Crystal, Space group, System, Functional, Remark, Result, experiment
ReSSe, P63mc, -, PBE+D3(BJ), -, volume 18 Å3/atom, -
TiSiO4, P321, -, DFT (LDA), without LO-TO splitting, highest-frequency Γ mode without LO–TO splitting 1151 cm⁻¹, -
VTa5N6, P-6, +0.5% uniaxial strain along [1-100], PET-MAD-S 1.6 (machine-learned potential), -, volume 11 Å3/atom, -
ferroelectric NbLiO3, -, -, vdW-DF, -, calculated bandgap energy 3.4 eV, band gap 4.0 eV (approximate)
Ge3Hf3N8, P-6, -, DFT-PBEsol, -, harmonic average of the effective mass of holes over crystal directions 1.293 m_0, -
MoHfN2, P3m1, on the lattice of TiMoN2, DFT-PBE, -, D(E) averaged from about 0.2 eV below to about 0.2 eV above E_F 0.364 states/eV per atom; average Fermi velocity 2.432 10⁵ m/s, -
Co5Re3, Pmm2, -1.2% biaxial strain in the (010) plane, DFT-PBEsol, -, calculated bandgap energy 0.0 eV, -
MnTiCl6, -, sheet, HSEsol, -, maximum local spin moment 4.517 Bohr magnetons, -
V2OSeI2, P4mm, -, DFT-PBE, -, D(E) averaged from about 0.2 eV below to about 0.2 eV above E_F 0.885 states/eV per atom; spin polarization near the Fermi level 14.67 %; maximum local spin moment 1.507 Bohr magnetons, -
Cu3TaTe3Se, R3m, +1.2% biaxial strain in the (10-10) plane, r²SCAN0, -, calculated bandgap energy 2.5 eV, -
W4S5Se3, Pm, -, DFT (LDA), -, calculated minimum direct energy gap 1.323 eV, -
TaTiSi2, Pmmm, on the lattice of ZrTiSi2, DFT-PBEsol, -, lowest zone-center optical phonon frequency (negative if imaginary) 59.08 cm⁻¹, -
WMo2Si6, C222, -, DFT-HSE06, -, calculated minimum direct energy gap 1.096 eV, -
Sb3N5, Cmcm, -, DFT-PBEsol, -, volume 14 Å3/atom, -
MgIr2Al, Fm-3m, -, DFT-r2SCAN, -, calculated bandgap energy 0.0 eV, -
ZnSiN2, P3m1, "+2.25% biaxial strain in the (0001) plane, other dimensions held", DFT-PBE, -, lowest zone-center optical phonon frequency (negative if imaginary) 167.3 cm⁻¹, -
MgCsF3, Pm-3m, -, DFT-PBEsol, -, a 4.174 Å; theoretical density 4.892 g cm⁻³; mean nearest-neighbour (NN) spacing 2.260 Å; shortest Cs nearest-neighbour distance 2.951 Å; longest Cs bond length in the first coordination shell 2.951 Å, -
NbTaO5, Pm, -, HSE06@PBE, -, calculated minimum direct energy gap 4.219 eV, -
P2SiWO8, Pm, -, PBE0@PBE, -, calculated bandgap energy 3.0 eV, -
Re2CuAl, Pmmm, -, MACE-MPA-0 (machine-learned potential), -, lowest zone-center optical phonon frequency (negative if imaginary) -68.42 cm⁻¹, -
NbTaAg2O6, R3, -, optB88-vdW, doubtful: it includes the strain energy of another functional's geometry, ΔE_f -2.2 eV/atom, -
InNiCo, P3m1, -, DFT-PBEsol, -, net magnetic moment μ 0.4 μ_B/atom, -
InCuAgPd3, P-6m2, at 2.5 GPa, DFT-PBEsol, -, a 4.406 Å; length of lattice vector c 5.416 Å; theoretical density 11.04 g cm⁻³; mean nearest-neighbour (NN) spacing 2.583 Å, -
Pu2C3-type Lu2C3, I-43d, -, SCAN, doubtful: it includes the strain energy of another functional's geometry, ΔE_f -0.4 eV/atom, -
TiHf3N4, Pm-3m, -1.2% uniaxial strain along [111], DFT-PBEsol, -, D(E) averaged from about 0.2 eV below to about 0.2 eV above E_F 0.360 states/eV per atom; strain energy 1.587 meV atom⁻¹; uniaxial stress (tension positive) -3.971 GPa, -
SnZn2Li6Ir6Ge, Fmm2, -, DFT-PBE, -, calculated bandgap energy 0.0 eV, -
BiSb3Si4O14, R-3m, -, mBJ, -, calculated bandgap energy 2.8 eV, -
CoI2, R-3m, -, rev-vdW-DF2, -, volume 27 Å3/atom, -
WTiC2, R-3m, -, DFT-PBE, -, D(E) averaged from about 0.2 eV below to about 0.2 eV above E_F 0.326 states/eV per atom; average Fermi velocity 5.793 10⁵ m/s, -
W2GeSi3, C2/m, +1.5% uniaxial strain along [100], DFT-PBEsol, -, D(E) averaged from about 0.4 eV below to about 0.4 eV above E_F 0.176 states/eV per atom; strain energy 4.430 meV atom⁻¹; uniaxial stress (tension positive) 6.705 GPa, -
Ta5Zr2TiSi4, Cmm2, -, DFT-PBEsol, -, ΔE_f -0.7 eV/atom, -
YAl2, Fd-3m, -, DFT-PBEsol, -, volume 20 Å3/atom, -